According to DFT-r2SCAN, SrGeSeO6 (space group P312) has a C11 of 279 GPa, a C12 of 111 GPa, a C13 of 57.4 GPa, a C33 of 151 GPa, a C44 of 48.3 GPa and a C15 of -23.2 GPa. At the r2SCAN+U level, CaMo2O4 (space group Pnma) shows a C44 of 81.5 GPa, a C55 of 60.8 GPa and a C66 of 61.3 GPa. According to r2SCAN+rVV10, Sr2SiTe2Se2 (space group P21/m) has a C11 of 58.2 GPa, a C12 of 21.8 GPa, a C13 of 22.0 GPa, a C22 of 64.5 GPa, a C23 of 18.1 GPa and a C33 of 60.6 GPa. According to DFT-r2SCAN, the Sc-Pd-Sn compound ScPdSn (space group P-62m) has a C11 of 192 GPa, a C12 of 84.8 GPa, a C13 of 86.9 GPa, a C33 of 135 GPa and a C44 of 66.3 GPa. According to DFT-r2SCAN, HoMoO4Br (space group P-1) has a C24 of 1.4 GPa, a C25 of -1.7 GPa, a C26 of 4.3 GPa, a C34 of 3.7 GPa, a C35 of 3.8 GPa and a C36 of 1.2 GPa. According to r2SCAN+rVV10, MnSiS4 (space group C2/m) has a C46 of -27.2 GPa. At the DFT-r2SCAN level, Ti5Si2Sb2 (space group Cmce) shows a C44 of 51.3 GPa, a C55 of 71.3 GPa and a C66 of 21.0 GPa. At the r2SCAN+rVV10 level, C18H15Cl6NO5 (space group P1) shows a C11 of 21.0 GPa, a C12 of 10.4 GPa, a C13 of 10.4 GPa, a C22 of 17.0 GPa, a C23 of 6.0 GPa and a C33 of 25.9 GPa.